DFT results

formula, system, functional, remark, "log10 θ_eq of the intact molecule at 250 °C, neglecting reactions"
methylated amorphous SiO₂ with 2.8 Si-CH₃/nm² and 1.4 OH/nm² (model of SiOCH), "bis(ethylcyclopentadienyl)ruthenium adsorbed on a full inhibitor layer of octylphosphonic acid (bound by OctPO3H2 + OH* → PC8H18O3* + H2O; 0.7 per nm²), at a gas pressure of 10 Pa, in a 1.45 nm² simulation cell", transition-state theory on HSE06-D3(BJ)//r2SCAN+rVV10, not checked against measurements; one patch of a glass that a learned potential made; the slab may have a lower form; with estimated vibrations, -5.5